Computed values

Task: estimate the r2SCAN+rVV10 result for amorphous Si₄₁.₆O₈.₈N₄₉.₆ (remark: a learned potential made the glass; this method failed its lab check; its conductivities tend to be low).
Answer: thermal conductivity (Allen-Feldman, 600 K) 1.78 W/m-K

Q: What does r2SCAN+rVV10 give for amorphous Hf92Nb8 oxide (remark: a learned potential made the glass; this method failed its lab check; its conductivities tend to be low)?
A: The thermal conductivity (Allen-Feldman, 600 K) is 1.04 W/m-K.

Task: estimate the r2SCAN+rVV10 result for amorphous Si89Zr11 oxide (remark: a learned potential made the glass; the cells have voids; this method failed its lab check; its conductivities tend to be low).
Answer: thermal conductivity (Allen-Feldman, 100 K) 0.420 W/m-K, thermal conductivity (Allen-Feldman, 150 K) 0.574 W/m-K, thermal conductivity (Allen-Feldman, 200 K) 0.680 W/m-K, thermal conductivity (Allen-Feldman, 250 K) 0.757 W/m-K, thermal conductivity (Allen-Feldman, 400 K) 0.897 W/m-K and thermal conductivity (Allen-Feldman, 500 K) 0.949 W/m-K

Q: What does r2SCAN+rVV10 give for amorphous Sn₂₃.₆Al₁₁.₆O₆₄.₇ (remark: a learned potential made the glass; this method failed its lab check; its conductivities tend to be low)?
A: The thermal conductivity (Allen-Feldman, 100 K) is 0.420 W/m-K, the thermal conductivity (Allen-Feldman, 150 K) is 0.596 W/m-K, the thermal conductivity (Allen-Feldman, 200 K) is 0.726 W/m-K, the thermal conductivity (Allen-Feldman, 250 K) is 0.821 W/m-K, the thermal conductivity (Allen-Feldman, 400 K) is 0.976 W/m-K and the thermal conductivity (Allen-Feldman, 500 K) is 1.02 W/m-K.

Q: What does r2SCAN+rVV10 give for amorphous GeTeSe (atomic ratio Ge:Te:Se = 35:17:48) (remark: a learned potential made the glass; this method failed its lab check; its conductivities tend to be low)?
A: The thermal conductivity (Allen-Feldman, 100 K) is 0.137 W/m-K, the thermal conductivity (Allen-Feldman, 150 K) is 0.146 W/m-K, the thermal conductivity (Allen-Feldman, 200 K) is 0.150 W/m-K, the thermal conductivity (Allen-Feldman, 250 K) is 0.151 W/m-K, the thermal conductivity (Allen-Feldman, 400 K) is 0.154 W/m-K and the thermal conductivity (Allen-Feldman, 500 K) is 0.154 W/m-K.

Task: estimate the r2SCAN+rVV10 result for amorphous As39Se52Te9 (remark: a learned potential made the glass; this method failed its lab check; its conductivities tend to be low).
Answer: thermal conductivity (Allen-Feldman, 600 K) 0.151 W/m-K

Q: What does r2SCAN+rVV10 give for amorphous SiSe (atomic ratio Si:Se = 11:89) (remark: a learned potential made the glass; this method failed its lab check; its conductivities tend to be low)?
A: The thermal conductivity (Allen-Feldman, 600 K) is 0.129 W/m-K.

Task: estimate the r2SCAN+rVV10 result for amorphous Ti₂₀.₃Nb₇.₉Lu₄.₆O₆₇.₂ (remark: a learned potential made the glass; this method failed its lab check; its conductivities tend to be low).
Answer: thermal conductivity (Allen-Feldman, 100 K) 0.428 W/m-K, thermal conductivity (Allen-Feldman, 150 K) 0.617 W/m-K, thermal conductivity (Allen-Feldman, 200 K) 0.757 W/m-K, thermal conductivity (Allen-Feldman, 250 K) 0.858 W/m-K, thermal conductivity (Allen-Feldman, 400 K) 1.03 W/m-K and thermal conductivity (Allen-Feldman, 500 K) 1.08 W/m-K

Q: What does r2SCAN+rVV10 give for amorphous Sn₁₁Ga₁₀.₆In₁₀.₆Zn₇.₁O₆₀.₈ (remark: a learned potential made the glass; this method failed its lab check; its conductivities tend to be low)?
A: The thermal conductivity (Allen-Feldman, 100 K) is 0.437 W/m-K, the thermal conductivity (Allen-Feldman, 150 K) is 0.576 W/m-K, the thermal conductivity (Allen-Feldman, 200 K) is 0.671 W/m-K, the thermal conductivity (Allen-Feldman, 250 K) is 0.738 W/m-K, the thermal conductivity (Allen-Feldman, 400 K) is 0.841 W/m-K and the thermal conductivity (Allen-Feldman, 500 K) is 0.872 W/m-K.

Q: What does r2SCAN+rVV10 give for amorphous GeSbTe (atomic ratio Ge:Sb:Te = 25:40:35) (remark: a learned potential made the glass; this method failed its lab check; its conductivities tend to be low)?
A: The thermal conductivity (Allen-Feldman, 600 K) is 0.155 W/m-K.

Task: estimate the r2SCAN+rVV10 result for amorphous GeAsSe (atomic ratio Ge:As:Se = 32:7:61) (remark: a learned potential made the glass; this method failed its lab check; its conductivities tend to be low).
Answer: thermal conductivity (Allen-Feldman, 600 K) 0.165 W/m-K

Task: estimate the r2SCAN+rVV10 result for amorphous In₂₆.₄Hf₁₁.₃O₆₂.₃ (remark: a learned potential made the glass; this method failed its lab check; its conductivities tend to be low).
Answer: thermal conductivity (Allen-Feldman, 600 K) 0.909 W/m-K

Task: estimate the r2SCAN+rVV10 result for amorphous GeSe (atomic ratio Ge:Se = 19:81) (remark: a learned potential made the glass; this method failed its lab check; its conductivities tend to be low).
Answer: thermal conductivity (Allen-Feldman, 100 K) 0.117 W/m-K, thermal conductivity (Allen-Feldman, 150 K) 0.123 W/m-K, thermal conductivity (Allen-Feldman, 200 K) 0.127 W/m-K, thermal conductivity (Allen-Feldman, 250 K) 0.128 W/m-K, thermal conductivity (Allen-Feldman, 400 K) 0.130 W/m-K and thermal conductivity (Allen-Feldman, 500 K) 0.131 W/m-K

Task: estimate the r2SCAN+rVV10 result for amorphous GeTeSeS (atomic ratio Ge:Te:Se:S = 30:26:20:24) (remark: a learned potential made the glass; this method failed its lab check; its conductivities tend to be low).
Answer: thermal conductivity (Allen-Feldman, 100 K) 0.127 W/m-K, thermal conductivity (Allen-Feldman, 150 K) 0.135 W/m-K, thermal conductivity (Allen-Feldman, 200 K) 0.138 W/m-K, thermal conductivity (Allen-Feldman, 250 K) 0.140 W/m-K, thermal conductivity (Allen-Feldman, 400 K) 0.143 W/m-K and thermal conductivity (Allen-Feldman, 500 K) 0.143 W/m-K

Task: estimate the r2SCAN+rVV10 result for amorphous Si₂₀Y₁₁.₂K₅Ca₂.₃O₆₁.₅ (remark: a learned potential made the glass; this method failed its lab check; its conductivities tend to be low).
Answer: thermal conductivity (Allen-Feldman, 100 K) 0.385 W/m-K, thermal conductivity (Allen-Feldman, 150 K) 0.499 W/m-K, thermal conductivity (Allen-Feldman, 200 K) 0.572 W/m-K, thermal conductivity (Allen-Feldman, 250 K) 0.624 W/m-K, thermal conductivity (Allen-Feldman, 400 K) 0.714 W/m-K and thermal conductivity (Allen-Feldman, 500 K) 0.746 W/m-K

Q: What does r2SCAN+rVV10 give for amorphous Si₂₀.₉Ca₁₄.₁Ti₃O₆₂ (remark: a learned potential made the glass; this method failed its lab check; its conductivities tend to be low)?
A: The thermal conductivity (Allen-Feldman, 600 K) is 0.944 W/m-K.